Computed values

formula, symmetry, system, method, remark, "hole mass in HSE06, in the heaviest direction [mₑ]"
Mg3In2AlP3Se2S, Pmn21, -, DFT-HSE06, or more, 50
Ga5IrSi3O15, P21/m, carriers: both, DFT-HSE06, or more, 50